Simulation summary

We ran derived from r2SCAN and from the RPA on formation and cohesion (on r2SCAN's orbitals) on Sc6O5 (C2/m, No. 12) and found that its RPA–DFT formation energy discrepancy is 0.06 eV atom⁻¹.

We ran r²SCAN on Ti10FeSb5 (I422, No. 97) and found that its maximum local magnetic moment is 2.51 μ_B, its μ_0M is 0.00 T, its spin polarization ratio at the Fermi energy (absolute value) is 0.00 % and its energy by which FM order is favored over the best competing order is -7 meV per magnetic atom.

When Ca2CrO4 (Pna2_1, No. 33) (transition: Curie) is calculated with HSE06 fit to orders, the Weiss temperature θ from exchange constants fitted to HSE06 spin-configuration energies is -7 K.

When FeCo3Ge (R3m, No. 160) is calculated with r²SCAN, the E_f is -0.1 eV atom⁻¹.